Calculated properties

LDA on r2SCAN+rVV10 geometries predicts that a substrate-free Hf<sub>0.5</sub>Zr<sub>0.5</sub>O<sub>2</sub> film 7 cation layers thick, cut parallel to the (011) plane of the non-polar Pbcn crystal (indices in the a, b, c = 4.9, 5.7, 5.2 Å setting, Hf/Zr alternating plane by plane, adsorbate-free) (remark: not checked against measurements) has an E<sub>surf</sub> (mean of both faces) of 1.76 J m-2, an energy above the bulk monoclinic (P21/c) polymorph of 794.2 meV per cation, a parent-crystal ΔE vs. bulk monoclinic (P21/c) of 194.4 meV per cation and an abs(E<sub>vac</sub>(top face) − E<sub>vac</sub>(bottom face)) of 0.24 eV.
r2SCAN on r2SCAN+rVV10 geometries gives a free-standing HfO<sub>2</sub> slab (parent phase: tetragonal P42/nmc, orientation: (100), cation layers: 7) (clean slab, indexed to a 3.6 × 3.6 × 5.2 Å bulk cell) (remark: not checked against measurements) an E<sub>surf</sub> (mean of both faces) of 1.58 J m-2, an energy above the bulk monoclinic (P21/c) polymorph of 666.5 meV per cation, a parent-crystal ΔE vs. bulk monoclinic (P21/c) of 147.5 meV per cation and an abs(E<sub>vac</sub>(top face) − E<sub>vac</sub>(bottom face)) of 0.00 eV.
LDA on r2SCAN+rVV10 geometries gives a substrate-free ZrO<sub>2</sub> film 6 cation layers thick, cut parallel to the (100) plane of the non-polar Pbcn crystal (+1.5% biaxially strained bare slab, indexed to a 5.0 × 5.6 × 5.2 Å cell) (remark: not checked against measurements; the Pbcn crystal isn't quite a minimum) an E<sub>surf</sub> (mean of both faces, relative to the equally strained crystal) of 1.94 J m-2, an E<sub>rel</sub> (ref. bulk m-phase, P21/c, at zero strain) of 816.2 meV per cation and an abs(E<sub>vac</sub>(top face) − E<sub>vac</sub>(bottom face)) of 0.00 eV.